Simulation summary

| compound | space group | functional | remark | result |
|---|---|---|---|---|
| Ga$_3$SnCN$_3$ | Pm, No. 6 | r²SCAN+D3(BJ)-ATM | - | reciprocal of the direction-averaged inverse hole effective mass 0.381 m_e |
| Li$_4$BaSb$_2$ | R-3m, No. 166 | r²SCAN | - | reciprocal of the direction-averaged inverse hole effective mass 0.361 m_e |
| La$_3$Au$_3$SbP$_2$H$_3$ | R3, No. 146 | revTPSS | doubtful: the gap is so narrow that the bands may be inverted | reciprocal of the direction-averaged inverse hole effective mass 0.267 m_e |
| Na2PdClBr3 | Amm2 | GGA-PBEsol | doubtful | reciprocal of the direction-averaged inverse hole effective mass 1.962 m_e |
| MgIn$_2$GeN$_4$ | I-42m, No. 121 | r²SCAN | - | reciprocal of the direction-averaged inverse hole effective mass 0.339 m_e |
| Sr$_2$ScNbO$_6$ | Fm-3m, No. 225 | optB88-vdW | doubtful | reciprocal of the direction-averaged inverse hole effective mass 1.280 m_e |
| PbGe2Br6 | C2/m | GGA-PBEsol | doubtful: it relaxed to a cell whose proportions differ from the given one's by over 8% | reciprocal of the direction-averaged inverse hole effective mass 2.061 m_e |
| VN$_2$F$_4$ | P-1, No. 2 | GGA-PBEsol | doubtful | reciprocal of the direction-averaged inverse hole effective mass 6.790 m_e |
| aluminum orthovanadate | F-43m, No. 216 | LDA+U | doubtful | reciprocal of the direction-averaged inverse hole effective mass 1.767 m_e |
| Sc$_2$Se$_2$Te | Immm, No. 71 | r²SCAN | - | reciprocal of the direction-averaged inverse hole effective mass 0.256 m_e |
| rhombohedral Pb4SSeTe2 | R3m, #160 | AM05 | - | reciprocal of the direction-averaged inverse hole effective mass 0.818 m_e |
| K$_2$InScS$_4$ | P-3m1, No. 164 | GGA-PBEsol | - | reciprocal of the direction-averaged inverse hole effective mass 0.565 m_e; modulus of rigidity (Hill average) 29.20 GPa; VRH-averaged elastic modulus E 73.42 GPa; C11 93.98 GPa; C12 35.02 GPa |
| SrPbSO$_6$ | P312, No. 149 | GGA-PBEsol | doubtful | reciprocal of the direction-averaged inverse hole effective mass 4.329 m_e |
| Rb2PoCl6 | I4/m | DFT-LDA | - | reciprocal of the direction-averaged inverse hole effective mass 1.510 m_e |
| LiZnSeCl | R3m | GGA-PBEsol | doubtful | reciprocal of the direction-averaged inverse hole effective mass 0.325 m_e |
| MgYCuAsP | Cm, No. 8 | HSE12+SOC | - | reciprocal of the direction-averaged inverse hole effective mass 0.231 m_e; E$_{mix}$ (ref. MgYCuP$_2$ and MgYCuAs$_2$, both P3m1) 4.470 meV/atom |
| Li$_2$BaSiS$_4$ | I-42m, No. 121 | GGA-PBEsol | - | reciprocal of the direction-averaged inverse hole effective mass 0.865 m_e; modulus of rigidity (Hill average) 23.19 GPa; VRH-averaged elastic modulus E 59.36 GPa; C11 80.40 GPa; C12 35.25 GPa |
| Be$_3$CdZn$_3$S$_7$ | R3m, No. 160 | r²SCAN+D3(BJ)-ATM | - | reciprocal of the direction-averaged inverse hole effective mass 0.799 m_e |
| CuAl$_2$AsS$_2$ | I-4m2, No. 119 | GGA-PBEsol | - | reciprocal of the direction-averaged inverse hole effective mass 0.450 m_e; modulus of rigidity (Hill average) 35.94 GPa; VRH-averaged elastic modulus E 94.29 GPa; C11 147.8 GPa; C12 39.49 GPa |
| Ti$_2$N$_2$O | Cmc2$_1$, No. 36 | GAM | doubtful | reciprocal of the direction-averaged inverse hole effective mass 2.025 m_e |
| Pb$_2$HfTiO$_6$ | Imm2, No. 44 | optB86b-vdW | - | reciprocal of the direction-averaged inverse hole effective mass 1.190 m_e |
| Pb$_2$Sn$_2$Se$_3$Te | Cm, No. 8 | HISS | doubtful | reciprocal of the direction-averaged inverse hole effective mass 0.594 m_e |
| BaSrW$_2$O$_8$ | I-4, No. 82 | HSE | - | reciprocal of the direction-averaged inverse hole effective mass 2.729 m_e; E$_{mix}$ (ref. BaWO$_4$ and SrWO$_4$, both I41/a) 8.904 meV/atom |
| K2InF5 | P4/mmm | SG4 | doubtful | reciprocal of the direction-averaged inverse hole effective mass 4.144 m_e |
| NaLi$_5$O$_6$ | Cm, No. 8 | PBEsol+D3 | - | reciprocal of the direction-averaged inverse hole effective mass 2.761 m_e; E$_{mix}$ (ref. LiO and NaO, both C2/m) 13.16 meV/atom |
| Na2Ag2Br3I | P4/mmm | r²SCAN+SOC | - | reciprocal of the direction-averaged inverse hole effective mass 0.485 m_e |
| Sr$_5$MgSe$_5$S | Cm, No. 8 | GGA-PBEsol | - | reciprocal of the direction-averaged inverse hole effective mass 0.411 m_e; modulus of rigidity (Hill average) 29.51 GPa; VRH-averaged elastic modulus E 73.49 GPa; highest Gamma-point phonon wavenumber of the calculated cell 213.3 cm⁻¹; E$_{mix}$ (ref. Sr$_5$MgS$_6$ and Sr$_5$MgSe$_6$, both C2/m) 4.599 meV/atom; VRH Poisson's ratio 0.245 |
| MgHgS$_2$ | P-4m2, No. 115 | r²SCAN | - | reciprocal of the direction-averaged inverse hole effective mass 0.422 m_e |
| OsRuSb$_4$ | P2/m, No. 10 | r²SCAN | doubtful: the gap is so narrow that the bands may be inverted | reciprocal of the direction-averaged inverse hole effective mass 0.366 m_e |
| magnesium metasilicate | P2$_1$/m, No. 11 | rVV10 | doubtful | reciprocal of the direction-averaged inverse hole effective mass 5.386 m_e |
| Rb$_3$AuI$_2$ | Immm, No. 71 | GGA-PBEsol | - | reciprocal of the direction-averaged inverse hole effective mass 3.359 m_e; modulus of rigidity (Hill average) 5.19 GPa; VRH-averaged elastic modulus E 13.44 GPa; VRH Poisson's ratio 0.295; polycrystalline P-wave velocity 2.050 km s⁻¹ |
| Sn$_2$TiSiO$_6$ | R3, No. 146 | r²SCAN+rVV10 | - | reciprocal of the direction-averaged inverse hole effective mass 0.434 m_e |